Computed values

Q: What does SevenNet-0 (machine-learned potential) give for NaBiSn2O6 (space group R3) (remark: without LO-TO splitting)?
A: The top zone-centre optical mode is 684 1/cm.

Task: estimate the HISS result for Mg3Zn4O7 (space group R3m) (+3% biaxial strain in the (0001) plane).
Answer: calculated band gap 3.81 eV